Simulation summary

1. CsZn₂(BO₃)Cl₂ (space group R32), calculated at 300 K: DFT (r2SCAN) lattice thermal conductivity along the a axis 1.1 W m⁻¹ K⁻¹, lattice thermal conductivity κ<sub>l</sub> in the b direction 1.1 W m⁻¹ K⁻¹, κ<sub>L</sub> along c 0.66 W m⁻¹ K⁻¹
2. AgVO<sub>3</sub>·H<sub>2</sub>O (space group Pnma), Mo replacing vanadium, in the growth regime where the defect forms most readily: r2SCAN+rVV10 with HSE06 band edges defect formation energy at mid-gap 0.52 eV